First-principles data

compound, symmetry, case, method, remark, largest spin moment on one atom [μB]
CuAgAlFeS₄, "I4̄, tetragonal", 1 + 1 superlattice, DFT-HSE06, not the ground state, 3.824